DFT results

Q: What does r2SCAN meta-GGA give for an Al substitutional on Hf neighboring an Al substitutional on Hf in monoclinic hafnium oxide in P2$_1$/c, no. 14 (net spin moment: 1 μB for charge -1, 0 μB for charge -2, metastable defect configuration for charge -1) (remark: one charge is never the lowest (negative U); from an extrapolated curve; such barriers missed their lab check, and real ones can be far lower)?
A: The Marcus barrier height for electron trapping at the defect with charge -1 is 2.21 eV.

Q: What does r2SCAN meta-GGA give for a Sr substitutional on Zr in monoclinic zirconia in P2$_1$/c, no. 14 (spin state with total moment 1 μB for defect charge +1 and 0 μB for defect charge 0) (remark: the same atoms are lower as another defect; from an extrapolated curve; such barriers missed their lab check, and real ones can be far lower)?
A: The Marcus barrier height for electron trapping at the defect with charge +1 is 2.26 eV.

Task: estimate the DD-r2SCAN result for P on Si's site next to P on Si's site in β-Si3N4 in P63/m (net spin 1 μB at charge +1 and 0 μB at charge 0, in a metastable form at charge +1) (remark: it has rearranged away from the named sites; one charge is never the lowest (negative U); such barriers missed their lab check, and real ones can be far lower).
Answer: Marcus barrier height for electron trapping at the defect with charge +1 1.66 eV and Marcus barrier for hole capture in charge state 0 0.13 eV

Task: estimate the HISS result for a substitutional As dopant neighboring Ni at an interstitial site in diamond cubic silicon in Fd-3m, no. 227 (spin state with total moment 0 μB for defect charge +1 and 1 μB for defect charge 0) (remark: the pair isn't bound at some charges; depends on the cell's size; such barriers missed their lab check, and real ones can be far lower).
Answer: Marcus barrier height for electron trapping at the defect with charge +1 0.00 eV

Task: estimate the DD-r2SCAN result for an As substitutional on Si neighboring a Cl substitutional on C in 4H-silicon carbide (on the hexagonal C and hexagonal Si sites, net moment 1 μB at charge +1 and 0 μB at charge 0) (remark: depends on the cell's size; other motions may carry the capture; such barriers missed their lab check, and real ones can be far lower).
Answer: Marcus barrier height for electron trapping at the defect with charge +1 0.05 eV

Task: estimate the DD-r2SCAN result for a Se substitutional on O in β-gallium oxide (at the O site with 4 Ga neighbors (average distance 2.01 Å), spin moment 1 μB in the +5 charge state and 0 μB in the +4 charge state) (remark: it has rearranged away from the named sites; one charge is never the lowest (negative U); an unsure charge correction; such barriers missed their lab check, and real ones can be far lower).
Answer: Marcus barrier height for electron trapping at the defect with charge +5 1.50 eV

Task: estimate the DD-r2SCAN result for Re on In's site in bixbyite In2O3 in Ia-3 (on the In site with 6 O neighbours at a mean 2.18 Å, net spin 2 μB at charge +2 and 3 μB at charge +1, in a metastable form at charge +2) (remark: the host also self-traps holes; such barriers missed their lab check, and real ones can be far lower).
Answer: Marcus barrier for hole capture in charge state +1 0.32 eV

Task: estimate the r2SCAN meta-GGA result for Mg on Si's site next to a vacancy of O in alpha-quartz SiO2 in P3221 (net spin 0 μB at charge 0 and 1 μB at charge -1, in a metastable form at charge -1) (remark: other motions may carry the capture; one vibration describes it poorly; from an extrapolated curve; such barriers missed their lab check, and real ones can be far lower).
Answer: Marcus barrier for hole capture in charge state -1 0.18 eV